Computed values

amorphous InGaZnO4 (a-InGaZnO4), O atom (bonded to 2 In, 1 Ga and 1 Zn; 2.45 Å from the defect) at an O vacancy holding one H (charge -1; as H on metal; the missing O was bonded to 3 In; nearest metals In at 1.9 Å, In at 2.0 Å, In at 2.2 Å, Zn at 3.0 Å and In at 3.1 Å) by DFT-r2SCAN (remark: not checked against measurements; a learned potential made the glass; it may ionize in a larger cell; metals trap two of the electrons, and in HSE06 such forms are almost never as stable as charge +1; without the cell's charged background, about 0.2 eV higher per unit of positive charge; with the core hole its sign may differ) -> initial-state O 1s core-level shift (CLS) from the mean O binding energy in the defect-free film 0.15 eV, defect-induced initial-state shift in the O 1s binding energy of the same atom -0.20 eV